According to r2SCAN+U, monoclinic MnLi$_{3}$O$_{2}$F$_{2}$ (No. 9) has a maximum local moment m$_{max}$ of 3.37 μ_B, a saturation magnetic polarisation J$_{s}$ of 0.00 T and an energy of the lowest non-ferromagnetic order relative to the ferromagnetic state of -13 meV per magnetic atom.
At the r2SCAN+rVV10 level, cubic NbFeTe (No. 216) shows a compression modulus of 165 GPa.
At the DFT (r2SCAN) level, tetragonal ZnRhW$_{2}$ (No. 99) shows a calculated energy band gap of 0.00 eV.
At the DFT (r2SCAN) level, Ga2SiO3 (P63/mmc) (no spin) shows a volume of 17.3 Å^3/atom.
According to r2SCAN+U+rVV10, triclinic FeBi$_{2}$O$_{5}$ (No. 2) has a net magnetization of 0.00 μB/atom.
According to the learned potential PET-MAD, at its own relaxed structure and not DFT's, monoclinic W$_{3}$SiN$_{6}$ (No. 8) has a MLIP-relaxed volume of 11.17 Å^3/atom, an E$_{f}$ (MLIP energies, MLIP-relaxed geometries) of -0.435 eV/atom and a ML-potential decomposition energy (negative if stable, all structures relaxed with the same potential) of 244 meV per atom.
According to r2SCAN+rVV10, monoclinic NiZnLa$_{2}$S$_{6}$ (No. 7) has a volume of 21.3 Å^3/atom.
According to DFT (r2SCAN), orthorhombic CoMg$_{2}$B$_{2}$ (No. 55) has a density of 3.74 g cm⁻³, a cohesive energy of 3.96 eV/atom and a density of states at the Fermi level of 0.189 per eV per atom.